Simulation summary

| Crystal | Space group | Case | Theory | Remark | Result |
|---|---|---|---|---|---|
| CdZn3SeTe3 | P3m1 | at 4.5 GPa | Stillinger-Weber (force field) | without LO-TO splitting | highest zone-center phonon 320 cm⁻¹ |
| wurtzite FLi | - | biaxially strained by +1% in the (11-20) plane | CHGNet 0.3.0 (machine-learned potential) | - | energy relative to the unstrained cell 0.280 meV/atom; mean in-plane stress, positive in tension 0.450 GPa |